Calculated properties

At the rev-vdW-DF2 level, WF6(g) + 6 Al(CH3)3(g) → W(s) + 6 Al(CH3)2F(g) + 3 C2H6(g) (remark: this method missed its lab check, putting depositions too far uphill) shows an electronic contribution to the reaction energy of -7.73 eV, a reaction free energy at 200 °C with each gas at 1 bar of -8.52 eV, a reaction free energy at 300 °C with each gas at 1 bar of -8.73 eV and a reaction free energy at 400 °C with each gas at 1 bar of -8.93 eV. According to optB88-vdW//rev-vdW-DF2, the reaction Ti(N(CH3)2)3Cp(g) + 2 SiH3CH3(g) → TiSi2(s) + 3 CH3NCH2(g) + 7/3 CH3CCH(g) + 16/3 H2(g) (remark: this method missed its lab check, putting depositions too far uphill) has an electronic contribution to the reaction energy of 9.05 eV, a reaction free energy at 200 °C with each gas at 1 bar of 3.03 eV, a reaction free energy at 300 °C with each gas at 1 bar of 1.96 eV and a reaction free energy at 400 °C with each gas at 1 bar of 0.89 eV. According to RPBE//rev-vdW-DF2, the reaction Rh(Me-amd)(CO)2(g) → Rh(s) + CH3NC(CH3)NCH2(g) + 2 CO(g) + 1/2 H2(g) (Me-amd: N,N'-dimethylacetamidinate) (remark: this method missed its lab check, putting depositions too far uphill) has an electronic contribution to the reaction energy of 2.40 eV, a reaction free energy at 200 °C with each gas at 1 bar of 0.48 eV, a reaction free energy at 300 °C with each gas at 1 bar of 0.14 eV and a reaction free energy at 400 °C with each gas at 1 bar of -0.20 eV. At the optB88-vdW//rev-vdW-DF2 level, the reaction Ni(iPr-dad)2(g) + 10 CH3CH(CH3)OH(g) → Ni(s) + 10 CH3C(CH3)O(g) + 4 HCN(g) + 12 CH4(g) (iPr-dad: 1,4-diisopropyl-1,4-diazabutadiene) (remark: this method missed its lab check, putting depositions too far uphill) shows an electronic contribution to the reaction energy of 3.89 eV, a reaction free energy at 200 °C with each gas at 1 bar of -9.61 eV, a reaction free energy at 300 °C with each gas at 1 bar of -12.04 eV and a reaction free energy at 400 °C with each gas at 1 bar of -14.46 eV. According to optB88-vdW//rev-vdW-DF2, the reaction Cu(hfac)2(g) + 2 [Al(CH3)2Cl]2(g) + 21/2 H2(g) → CuAl(s) + Al(hfac)(CH3)2(g) + 2 Al(CH3)Cl2(g) + CH3CCH(g) + C2H4(g) + 4 CH4(g) + 2 H2O(g) + 6 HF(g) (hfac: hexafluoroacetylacetonate) (remark: this method missed its lab check, putting depositions too far uphill) has an electronic contribution to the reaction energy of -5.26 eV, a reaction free energy at 200 °C with each gas at 1 bar of -7.43 eV, a reaction free energy at 300 °C with each gas at 1 bar of -8.15 eV and a reaction free energy at 400 °C with each gas at 1 bar of -8.83 eV. At the optB88-vdW//rev-vdW-DF2 level, the conversion of 5 Ti(CH3)Cl3 and 7 Si3H8 gas molecules into one formula unit of solid Ti5Si3 plus 3 SiH3CH3, 15 SiH3Cl and 2 CH4 in the gas phase (remark: this method missed its lab check, putting depositions too far uphill) shows an electronic contribution to the reaction energy of -2.86 eV, a reaction free energy at 200 °C with each gas at 1 bar of -6.04 eV, a reaction free energy at 300 °C with each gas at 1 bar of -6.70 eV and a reaction free energy at 400 °C with each gas at 1 bar of -7.35 eV. According to optB88-vdW//rev-vdW-DF2, the reaction 13 Al(CH3CH(CH2)CH3)3(g) + 3 [CuI]3(g) → Cu9Al4(s) + 9 Al(CH3CH(CH2)CH3)2I(g) + 21 CH3C(CH2)CH3(g) + 21/2 H2(g) (remark: this method missed its lab check, putting depositions too far uphill) has an electronic contribution to the reaction energy of 3.92 eV, a reaction free energy at 200 °C with each gas at 1 bar of -16.23 eV, a reaction free energy at 300 °C with each gas at 1 bar of -19.81 eV and a reaction free energy at 400 °C with each gas at 1 bar of -23.42 eV. According to rev-vdW-DF2, the reaction ZrCl4(g) + 4 SiH2I2(g) → ZrSi2(s) + 2 SiCl2(g) + 4 H2(g) + 8 I(g) (remark: this method missed its lab check, putting depositions too far uphill) has an electronic contribution to the reaction energy of 17.02 eV, a reaction free energy at 200 °C with each gas at 1 bar of 12.38 eV, a reaction free energy at 300 °C with each gas at 1 bar of 11.44 eV and a reaction free energy at 400 °C with each gas at 1 bar of 10.50 eV. According to rev-vdW-DF2, the reaction Co(iPr-amd)2(g) + 4 SiH3Cl(g) → CoSi2(s) + 2 HiPr-amd(g) + 2 SiCl2(g) + 5 H2(g) (HiPr-amd: N,N'-diisopropylacetamidine, iPr-amd: N,N'-diisopropylacetamidinate) (remark: this method missed its lab check, putting depositions too far uphill) has an electronic contribution to the reaction energy of -1.04 eV, a reaction free energy at 200 °C with each gas at 1 bar of -3.60 eV, a reaction free energy at 300 °C with each gas at 1 bar of -4.11 eV and a reaction free energy at 400 °C with each gas at 1 bar of -4.63 eV. According to RPBE//rev-vdW-DF2, the reaction 7 Al(CH3CH(CH2)CH3)3(g) + ZrI4(g) → ZrAl3(s) + 4 Al(CH3CH(CH2)CH3)2I(g) + 13 CH3C(CH2)CH3(g) + 13/2 H2(g) (remark: this method missed its lab check, putting depositions too far uphill) has an electronic contribution to the reaction energy of 4.73 eV, a reaction free energy at 200 °C with each gas at 1 bar of -8.12 eV, a reaction free energy at 300 °C with each gas at 1 bar of -10.41 eV and a reaction free energy at 400 °C with each gas at 1 bar of -12.71 eV. At the rev-vdW-DF2 level, the reaction 2 Ni(iPr-dad)2(g) + 3/2 [AlCl3]2(g) → Ni2Al3(s) + 8 CH3CCH(g) + 8 HCN(g) + 15/2 H2(g) + 9 HCl(g) (iPr-dad: 1,4-diisopropyl-1,4-diazabutadiene) (remark: this method missed its lab check, putting depositions too far uphill) shows an electronic contribution to the reaction energy of 40.63 eV, a reaction free energy at 200 °C with each gas at 1 bar of 15.20 eV, a reaction free energy at 300 °C with each gas at 1 bar of 10.73 eV and a reaction free energy at 400 °C with each gas at 1 bar of 6.26 eV. At the RPBE//rev-vdW-DF2 level, the reaction 12 HfCpCl3(g) + SiCl4(g) → Hf2Si(s) + 10 HfCl4(g) + 30 C2H2(g) (remark: this method missed its lab check, putting depositions too far uphill) shows an electronic contribution to the reaction energy of 66.11 eV, a reaction free energy at 200 °C with each gas at 1 bar of 41.61 eV, a reaction free energy at 300 °C with each gas at 1 bar of 37.12 eV and a reaction free energy at 400 °C with each gas at 1 bar of 32.62 eV.